According to r2SCAN meta-GGA, NiSi3P4 (space group I-42m, tetragonal) has an ε∞ (r2SCAN) of 16.02. According to r2SCAN meta-GGA, margarosanite (Ca2PbSi3O9) has an ε∞ (r2SCAN) of 3.14. According to r2SCAN meta-GGA, Na2CdS2 (sodium cadmium sulfide) (space group P3m1, trigonal) has an ε∞ (r2SCAN) of 4.60. According to r2SCAN meta-GGA, BeGeP2 (space group I-42d, tetragonal) has an ε∞ (r2SCAN) of 9.57. According to r2SCAN meta-GGA, CaY2BeO5 (space group P21/c) has an ε∞ (r2SCAN) of 4.08. At the r2SCAN meta-GGA level, PbMg15Zn16S32 (space group I-4m2) shows an ε∞ (r2SCAN) of 4.67. According to r2SCAN meta-GGA, GaAlP2 (gallium aluminum phosphide) (space group I-42d, tetragonal) has an ε∞ (r2SCAN) of 8.29. According to r2SCAN meta-GGA, Mg8Cd7SnTe4Se12 (space group P1, triclinic) has an ε∞ (r2SCAN) of 5.69. At the r2SCAN meta-GGA level, Mg7HgCd8Te8Se8 (space group P1) shows an ε∞ (r2SCAN) of 6.03. At the r2SCAN meta-GGA level, HgZn4S5 (mercury zinc sulfide) (space group R3m, rhombohedral) shows an ε∞ (r2SCAN) of 6.02. At the r2SCAN meta-GGA level, Ag2InGaS4 (silver indium gallium sulfide) (space group I-4, tetragonal) shows an ε∞ (r2SCAN) of 6.40. At the r2SCAN meta-GGA level, Ga2GeTe (space group I-42d, tetragonal) shows an ε∞ (r2SCAN) of 13.57.